DFT results

TaW2Mo2Si10 (I4/mmm, #139), Sb-for-Si substitution (next to 1 Mo, 5 Si and 4 W), 2.5% Sb by r2SCAN -> average DOS within approximately ±0.4 eV of the Fermi level 0.151 states/eV per atom
TaWMo2N4 (P-3m1, #164) by PBEsol -> average DOS within approximately ±0.4 eV of the Fermi level 0.366 states/eV per atom
MgY4Rh5 (P4/mmm, #123), Hf-for-Y substitution (14-fold site), 1 in 16 by HSE06 -> average DOS within approximately ±0.4 eV of the Fermi level 0.295 states/eV per atom
MgIrCuAl (F-43m, #216) by r2SCAN (remark: doubtful: the k-mesh, or the interpolation on it, may be too coarse) -> average DOS within approximately ±0.4 eV of the Fermi level 0.359 states/eV per atom
TiNbGaAl (Pmmm, #47), Pb-for-Ga substitution, 1 in 8 by HISS -> average DOS within approximately ±0.4 eV of the Fermi level 0.387 states/eV per atom
Ca2Co4Ge3P (P4mm, #99) by rVV10 -> average DOS within approximately ±0.4 eV of the Fermi level 0.591 states/eV per atom, DOS spin polarization near E_F 10.78 %, maximum site-projected spin moment 0.382 μ_B
ordered Hf0.125Zr0.25Ti0.625N (R3m, #160), C-for-N substitution (site 3 of 8), 4.17% C by HSE06 -> average DOS within approximately ±0.4 eV of the Fermi level 0.290 states/eV per atom
Ti3Co4Zn (R-3m, #166) by r2SCAN+rVV10 -> average DOS within approximately ±0.4 eV of the Fermi level 0.410 states/eV per atom, DOS spin polarization near E_F 59.17 %, maximum site-projected spin moment 1.135 μ_B
Ta3WIr4 (Pmmm, #47), Cu-for-Ir substitution (next to 4 Ir and 8 Ta), 1 in 16 by r2SCAN+D3(BJ) -> average DOS within approximately ±0.4 eV of the Fermi level 0.581 states/eV per atom
ScPdCu (Cmcm, #63), neutral Pd antisite on the Cu site, 36-atom cell by PBEsol -> average DOS within approximately ±0.4 eV of the Fermi level 0.627 states/eV per atom
La8Ru3Pt2 (P-1, #2), neutral Pt antisite on the Ru site (6-fold site), 26-atom cell by r2SCAN -> average DOS within approximately ±0.4 eV of the Fermi level 0.714 states/eV per atom
TaPt6Al (P4/mmm, #123), neutral Al antisite on the Pt site (next to 8 Pt and 4 Ta), 32-atom cell by rVV10 -> average DOS within approximately ±0.4 eV of the Fermi level 0.509 states/eV per atom